Task: estimate the PBEsol ΔSCF on HSE06 geometries result for a Si atom (bonded to 4 O at 1.58 to 1.80 Å; 2.7 Å from the defect's centre; 3.3 Å into the amorphous SiO2 from the interface) at an O vacancy (charge +2; 5.2 Å into the amorphous SiO2 from the interface) in a stack of SiO$_{2}$ film on Si$_{3}$N$_{4}$ (remark: atoms' shifts narrowly missed their lab check; one small model of the interface; the frozen core made Si's shifts 12% too large in test molecules).
Answer: final-state relaxation contribution to the Si 2p BE shift vs. the same atom with no defect -0.24 eV

Task: estimate the RPBE//r2SCAN+rVV10 result for the etch step *ZrCl + *O + HCl(g) → *ZrCl-Cl + *O-H, where Cl is shared with Zr (HCl splitting its H-Cl bond; once the site has reacted with 1 HCl) on clean m-ZrO$_{2}$(-111) (lateral cell area of 1.33 nm²) (remark: not checked against measurements; a barrierless path may exist; a higher saddle may lie on the way; no saddle was found).
Answer: E$_{TS}$ − E$_{IS}$ 0.62 eV